lautite (CuAsS) (Pnma, orthorhombic), (0 1 0) surface, d_slab = 3.8 Å; PBE; mean nearest-neighbour distance: 2.236 Å; film thickness t from the outermost nuclear positions: 2.191 Å; minimum nearest-neighbour distance: 2.216 Å
SrBa2O3 (P-3m1, trigonal), La_Ba, 12.5% La doping; PBEsol+D3(BJ); theoretical largest E_g near the Fermi energy: 2.106 eV; theoretical occupied-unoccupied gap: 0.000 eV
TiVO4 (Pc), (010) surface, 13.7 Å film; PBEsol; net magnetic moment μ: 0.17 μB per atom
maslovite (BiPtTe), neutral Bi_Pt, 24-atom supercell; r2SCAN; average outward displacement of the defect's nearest neighbors: 0.248 Å; maximum atomic displacement in the host lattice: 0.256 Å
willemite-II Si3N4 (I-43d), Ga substituting for Si, 1 in 12; PBE+D3(BJ); net spin magnetic moment per cell: 1 μB; maximum local spin moment: 0.112 μB
chalcopyrite ZnGeAs2 (I-42d, tetragonal); PBEsol; K_0: 68 GPa
Sc3ThAs4 (Pm-3m, cubic), neutral Sc_Th, 32-atom simulation cell, with respect to the elemental phases; r2SCAN+rVV10; defect formation energy: -0.87 eV
Sn3Ge2Si (P3m1, trigonal), Bi_Sn (next to 3 Ge and 1 Sn), 1 in every 12 substituted; vdW-DF-cx (remark: doubtful: it includes the strain energy of another functional's geometry); energy of substitution: 0.80 eV
beta-Ge3N4 (P63/m, hexagonal), (0001) surface, d_slab = 6.2 Å; PBEsol; electron affinity χ: 5.17 eV
Ga4N3As (P3m1, trigonal), Ge_As, 1 in every 4 substituted; LDA; D(E) averaged from about 0.4 eV below to about 0.4 eV above E_F: 0.104 states/eV per atom
Ni4CoSi10 (Immm, orthorhombic), Ag_Ni (site 2 of 2), 1 in every 8 substituted; AM05; D(E) averaged from about 0.4 eV below to about 0.4 eV above E_F: 0.274 states/eV per atom
CoMnVTi (P4mm, tetragonal), (1 1 0) surface, d_slab = 4.1 Å; PBEsol (remark: doubtful: it includes the strain energy of another functional's geometry); surface energy: 2.71 J m-2